{"compound": "Cs2AgBiIBr5", "space_group": "I4mm", "method": "PBEsol", "remark": "doubtful: the cell and its end members may not have kept one structure", "energy of mixing from Cs2AgBiBr6 and Cs2AgBiI6 in the Fm-3m structure [meV/atom]": 4.890}